- monoclinic Mg3BeSeTeS2 in Cm, no. 8, [010] axis strained uniaxially by +0.8%: DFT (r2SCAN) softest optical mode frequency at q = 0 (negative if unstable) 65.38 1/cm, ⟨ε∞⟩ 4.577, polarization-averaged long-wavelength refractive index 2.139